Calculated properties

With DFT-PBEsol, we obtain for wurtzite GaN doped with 6.25% B on the cation sites (fully relaxed, single Ga₄₅B₃N₄₈ SQS, single domain) (remark: the same calculation in r2SCAN+rVV10 missed its lab check) a piezoelectric strain coefficient d33 of 2.3 pm/V, a piezoelectric strain coefficient d31 of -1.3 pm/V, a piezoelectric strain coefficient d15 of -2.7 pm/V and an effective d33,f of a film clamped by its substrate, along c of 1.71 pm/V.
With r2SCAN+rVV10, we obtain for the reaction Hf(NMe2)4 → Hf(NMe2)3* + NMe2* (dissociative adsorption) on uncovered (101̄0) face of ZnO in the wurtzite structure (cell cross-section 1.34 nm² parallel to the surface) (remark: crowded by its periodic images; the saddle covers only a later part of the step) a TS distance between the Hf and O atoms that become bonded of 2.13 Å, a TS distance between the N and Zn atoms that become bonded of 1.92 Å, a R(Hf-N) in the transition-state geometry, bond broken of 2.95 Å and a νi(TS), lower bound of 31 cm⁻¹.
With HSE06-D3(BJ)//r2SCAN+rVV10, we obtain for the etch reaction 1/2 In2O3(s) + 3 Hhfac(g) → In(hfac)3(g) + 1.5 H2O(g) of In₂O₃(s) (Ia-3) (remark: only r2SCAN+rVV10 has a lab check's verdict) a ΔE_overall per atom removed of -0.10 eV.
With RPBE//rev-vdW-DF2, we obtain for the surface reaction SiH₂Cl₂_ads → SiH₂Cl_ads + Cl_ads on single-crystal Mo(111) (remark: it probably has a faster way to split) a forward barrier Ea,fwd, referenced to the adsorbed reactant of 0.10 eV and an apparent activation energy relative to the gas-phase reactant of -1.05 eV.
Calculations on interstitial Cl in NiAl (Pm-3m) (most stable site, Cl next to 2 Ni and 2 Al, Cl taken from Cl2 gas) with RPBE on rescaled r2SCAN geometries (remark: not checked against measurements; the small cell strains the interstitial, raising its energy) yield an energy of solution ΔE_sol (ZPE not included) of 5.47 eV and a solution energy E_sol with r²SCAN ZPE of 5.52 eV.
With HSE06 + Boltzmann transport with a constant relaxation time, we obtain for InPtLi₂ (No. 216) (r2SCAN-relaxed structure) (remark: the same calculation in r2SCAN missed its lab check on Hall coefficients for a constant mean free path; the mean Hall coefficient's sign depends on the scattering that is assumed) an ordinary Hall coefficient for ωcτ ≪ 1 at 295 K (RH < 0 for electrons) of 0.783 ×10⁻¹⁰ m³/C.
With ωB97M-V//ωB97X-D3(BJ), we obtain for the gas-phase dissociation AlCl2(hfac)⁺ → AlCl2⁺ + hfac (hfac: hexafluoroacetylacetonato) (remark: not checked against measurements) a dissociation energy at 0 K of 3.28 eV.
With ωB97M-V//ωB97X-D3(BJ), we obtain for the gas-phase dissociative electron attachment e⁻ + InMeF2 → InF2⁻ + CH3 (remark: not checked against measurements) a 0 K thermochemical threshold energy of -0.42 eV.
Calculations on a bilayer of α-In2Se3-type In2S3 (fourfold side up) on α-In2Se3-type In2S3 (fourfold side down) in AbBcA BcAaB stacking (stacking order: bottom → top, anions: uppercase) with DFT (LDA) (remark: not checked against measurements) yield a d_int (distance between the layers' facing atomic planes) of 2.691 Å, a rigid-layer shear mode frequency of 18.1 cm⁻¹ and a wavenumber of the rigid-layer breathing mode of 25.7 cm⁻¹.
With DFT-HSE06, we obtain for V_O-Cl_O in corundum (Al₂O₃) (charge 0, spin 1/2, about C1 symmetry, nucleus: O with 4 Al at 1.82 to 2.04 Å, 3.31 Å from the atom with the most spin) a ¹⁷O principal hyperfine coupling constant (smallest in magnitude) of -43.6 MHz, an intermediate-magnitude principal value of the ¹⁷O hyperfine tensor of -43.8 MHz, a principal component of A(¹⁷O) with the largest absolute value of -59.1 MHz and a core contribution to the ¹⁷O Fermi contact term of 3.22 MHz.
Calculations on the gas-phase dissociative electron attachment e⁻ + Co(OMe) → Co + OCH3⁻ with B2GP-PLYP-D3(BJ)//ωB97X-D3(BJ) (remark: not checked against measurements; a ground state's spin is unsure) yield a 0 K thermochemical threshold energy of 1.08 eV.
With harmonic transition-state theory on optB88-vdW//rev-vdW-DF2, we obtain for breakdown of CH₂NH already adsorbed on cobalt (0001) into CH₂* and NH* (remark: the same calculation in rev-vdW-DF2 missed its lab check on barriers) a log10 k_fwd (s⁻¹) at 200 °C of 4.8, a log10 k_fwd (s⁻¹) at 300 °C of 6.3, a log10 k_fwd (s⁻¹) at 400 °C of 7.4, a log10 of the backward rate constant in site⁻¹ s⁻¹ at 300 °C and unit coverages of 1.9 and a log10 of the reactive sticking coefficient at 300 °C of -0.1.
With rev-vdW-DF2, we obtain for the (100) surface of Mo3Si (Pm-3n) (outer planes as cut: Mo2Si/Mo/Mo2Si/Mo at depths of 0.0/1.2/2.4/3.7 Å) (remark: not checked against measurements) a γ_surf (at mid-range chemical potentials) of 2.60 J/m2, a γ_surf (Si-poor limit) of 2.63 J/m2 and a γ_surf (Si-rich limit) of 2.57 J/m2.
Calculations on Cu grown pseudomorphically on Rh(100) (3 ML) with r2SCAN+rVV10 yield a work function of 4.55 eV, a d_min(first layer–Rh_sub) of 2.60 Å, a first-layer Bader charge per atom of 0.09 e, a size of the outermost atomic layer's Hirshfeld spin moment, per atom of 0.00 Bohr magnetons and a d-band centre of the outermost atomic layer, referenced to the Fermi energy of -2.34 eV.
With DFT-r2SCAN, we obtain for Pt (No. 225) (pure shear stress on the (111) plane in the [1̄1̄2] direction) (remark: a lower, probably false magnetic state was set aside; past the first instability in r2SCAN) a strain perpendicular to the slip plane at a shear strain of 7% of 1.9 %, a strain perpendicular to the slip plane at a shear strain of 10.5% of 3.5 %, a strain perpendicular to the slip plane at a shear strain of 12.2% of 4.3 %, a strain perpendicular to the slip plane at a shear strain of 14% of 5.1 %, a strain perpendicular to the slip plane at a shear strain of 15.8% of 5.9 % and a strain perpendicular to the slip plane at a shear strain of 17.5% of 6.7 %.
With RPBE//rev-vdW-DF2, we obtain for Rh₂Si (111) (No. 62) (outer planes as cut: Rh/Rh/Rh/Rh at depths of 0.0/0.2/0.4/0.5 Å, axes: 5.5 × 3.9 × 7.4 Å) (remark: not checked against measurements) a γ_surf (at mid-range chemical potentials) of 2.21 J/m2.